First-principles data

Formula  System  Theory  Remark  O 1s core-level shift (CLS) referenced to the same atom in the defect-free cell [eV]
non-crystalline Al₂O₃ layer over a non-crystalline In₃GaZn₂O₈ underlayer  O atom (bonded to 2 Al at 1.77 to 1.87 Å and 1 In at 2.16 Å; 2.4 Å from the defect's centre; 0.6 Å into the amorphous Al2O3 from the interface) at an O vacancy (charge 0; 0.4 Å into the amorphous Al2O3 from the interface) in a stack  HSE06 ΔSCF  atoms' shifts narrowly missed their lab check; one small model of the interface  -0.05